At the PBEsol level, a neutral missing aluminum atom (v_Al) (6-fold site) in monoclinic ordered In₀.₅Ga₀.₅AlO₃ [Cm] (supercell size: 30 atoms, reference: pure elements) shows a ΔEf of 12.35 eV.

According to PBEsol, a neutral missing silicon atom (v_Si) (site 1 of 2) in monoclinic ordered Ba₀.₅Sr₀.₅Si₂ [P2/m] (24 atoms/cell) has an average DOS within approximately ±0.4 eV of the Fermi level of 0.382 states/eV per atom.

According to PBE, the (001) surface of TiSi2O6 [C2/c] (5.0 Å film) has a mean nearest-neighbor separation of 1.659 Å, a height difference between the highest and lowest nuclei in the film of 6.168 Å and a shortest nearest-neighbor distance of 1.544 Å.

According to PBEsol, the (001) surface of NaHg [Cmcm] (8.0 Å film) has an average DOS within approximately ±0.2 eV of the Fermi level of 0.392 states/eV per atom.

According to PBE, hexagonal GaSn [P6₃/mmc] has an average DOS within approximately ±0.2 eV of the Fermi level of 0.482 states/eV per atom and a Fermi velocity averaged over the Fermi surface of 11.03 10⁵ m/s.

According to HSE06@PBE, rhombohedral ordered CdSe₀.₅Te₀.₅ [R3m] has a theoretical max. energy gap near EF of 0.959 eV and a theoretical gap between the highest occupied and lowest unoccupied levels of 0.959 eV.

At the PET-OMAD-S (machine-learned potential) level, rhombohedral CdIn₄As₄S(112̄0) surface [R3m] (6.5 Å thick layer) shows a γ_surf of 0.52 J/m^2.

According to PBE, the (001) facet of elemental silicon (Si) (5.5 Å thick hydrogen-passivated film) has a theoretical minimum vertical band gap of 2.035 eV. Experimentally, bulk Si (Fd-3m) has a smallest direct gap of 3.4 eV (298 K, at Γ).